Computed values

crystal	symmetry	system	method	remark	result	measured
rhombohedral NaRhSeS	R3m	(11-20) face	r2SCAN+rVV10	-	surface formation energy 1.15 J/m^2	-
NiAs-type CoAs	-	-	DFT-r2SCAN	-	density 8.21 g/cm3; decomposition energy ΔEd (compound minus competing phases) 43 meV per atom; atomisation energy per atom 3.96 eV atom⁻¹; DOS(EF) 0.49 per eV per atom	CoAs (modderite, Pnma): density = 8.28 g/cm³ (calculated from X-ray cell)
orthorhombic ScUS3	Cmcm	-	DFT-r2SCAN	-	magnetization M 0.00 μB/atom	-
tetragonal ordered Mg0.5Zn0.5BeSe2	I-4	-	HSE06 with spin-orbit coupling where it matters, at 300 K	-	m*_DOS,h (HSE06) 0.90 m₀	-
Ag2In2Se3S	C2	As on Se's site	the study of a defect (r2SCAN+rVV10, along one configuration coordinate)	-	defect electron-phonon coupling strength (Huang-Rhys S) 10.5; room-temperature spectral width of the acceptor emission 0.22 eV	-
NaRh3O6	Cmcm	-	DFT-r2SCAN	-	elastic shear modulus 25 GPa; E 67 GPa	-
Mg3Ni2	P-3m1	-	DFT-r2SCAN	-	formation energy per atom 0.01 eV atom⁻¹	-
trigonal Ca3TeO6	P-31c	-	DFT-r2SCAN	-	elastic shear modulus 48 GPa; E 124 GPa	-
Ta2Ir2GaAs	I-42d	-	DFT-r2SCAN	-	elastic shear modulus 79 GPa; E 210 GPa	-
triclinic La7PmBi7IO32	P1	-	DFT-r2SCAN	-	formation energy per atom -2.10 eV atom⁻¹	-
Ac2NTe	P4/nmm	-	DFT-r2SCAN	-	density 8.36 g/cm3; atomisation energy per atom 5.08 eV atom⁻¹; DOS(EF) 0.481 per eV per atom	-
trigonal La5Sm3O12	P3m1	O vacancy defect (Vac_O)	the study of a defect (r2SCAN, against HSE06's band edges)	-	O vacancy formation energy under O-poor conditions with the Fermi level at mid-gap -2.24 eV	-
Bi5Se8	F-43m	-	r2SCAN+rVV10	-	formation energy per atom -0.30 eV atom⁻¹	-
orthorhombic GeS	Pnma	-	r2SCAN+rVV10	-	density 4.17 g/cm3; decomposition energy ΔEd (compound minus competing phases) 39 meV per atom; atomisation energy per atom 3.83 eV atom⁻¹	density = 4.24 g/cm³ (single crystal, 298 K), cohesive energy = 715 kJ/mol (heats of formation)
ScTeS	C2/m	-	DFT-r2SCAN	-	magnetization M 0.00 μB/atom	-
cubic Cs2RbYH6	Fm-3m	(111) face	DFT-r2SCAN	perhaps lowered by a distortion	surface formation energy 0.25 J/m^2	-
V3Pd22In7	Cmmm	-	DFT-r2SCAN	the magnetic order is undecided	magnetization M 0.00 μB/atom	-
rhombohedral LaAl3C3	R3m	-	DFT-r2SCAN	-	formation energy per atom -0.25 eV atom⁻¹	-
TiTa4N5	R-3m	(01-18) surface	DFT-r2SCAN	-	work function 3.44 eV	-
LiUO3Br	Imma	-	r2SCAN+D4	-	bulk modulus K 45 GPa	-
hexagonal ordered W0.5Mo0.5O3	P-6	-	r2SCAN+rVV10	-	V/N 15.0 Å^3/atom	-
orthorhombic Ca24PdSn3O32	Amm2	-	r2SCANh	-	V/N 14.2 Å^3/atom	-
triclinic TeSO5	P-1	-	r2SCAN+D4	-	energy of exfoliation 33.9 meV/Å^2	-
monoclinic LuVO4	P21/c	without spin polarization	DFT-r2SCAN	-	density 6.69 g/cm3; atomisation energy per atom 6.52 eV atom⁻¹	LuVO4 (zircon-type, I41/amd): density = 6.266 g/cm³ (single crystal, 296 K, X-ray density, single-crystal X-ray diffraction)
orthorhombic Pd3BeAl2	Cmmm	(010) face	RPBE	-	DFT-RPBE adsorption energy E_ads of C 3.75 eV; DFT-RPBE CH3 adsorption energy 0.91 eV; energy of adsorption of C minus that of CH3 using the Hammer–Hansen–Nørskov revised PBE (RPBE) functional 2.84 eV	-
Hf2SbAs	P-6m2	-	DFT-r2SCAN	-	density 10.27 g/cm3; decomposition energy ΔEd (compound minus competing phases) 103 meV per atom; atomisation energy per atom 5.35 eV atom⁻¹; DOS(EF) 0.47 per eV per atom	-
cubic RbPaO3	Pm-3m	-	DFT-r2SCAN	no self-trapped carrier was found	self-trapping energy EST of a hole 0.00 eV	-
cubic La3AlBr3	I4132	-	r2SCAN+rVV10	-	V/N 33.3 Å^3/atom	-
orthorhombic Mg4NbV3F16	Immm	-	r2SCAN+U	-	magnetization M 0.00 μB/atom	-
monoclinic V5S6	C2/m	-	DFT-r2SCAN	-	density 4.10 g/cm3; decomposition energy ΔEd (compound minus competing phases) 21 meV per atom; atomisation energy per atom 5.03 eV atom⁻¹	-
orthorhombic AgAlTeSe	I212121	-	r2SCAN+rVV10	-	elastic shear modulus 16 GPa; E 44 GPa	-
diamond-cubic Ge	Fd-3m	-	DFT-r2SCAN	-	bulk modulus K 71 GPa	bulk modulus = 75 GPa (diamond, single crystal, adiabatic)